Simulation summary

Compound; Case; Functional; Remark; Net s spin on the atom (in its PAW sphere) [electrons]; Net p spin on the atom (in its PAW sphere) [electrons]; Net d spin on the atom (in its PAW sphere) [electrons]
melt-quenched amorphous InGaZnO4 (quench rate 3 K/ps); "Ga atom (neighbours O at 1.84, 1.86, 1.86 and 1.88 Å; nearest metal Zn at 2.96 Å; 2.57 Å from the defect) at interstitial H (charge 0; as H on metal; nearest metals Zn at 1.7 Å, In at 2.4 Å, Ga at 2.5 Å, Ga at 2.6 Å and In at 3.0 Å)"; HSE06 on r2SCAN geometries; "a learned potential made the glass; this form is never the stable one in HSE06"; -0.002; -0.002; 0.000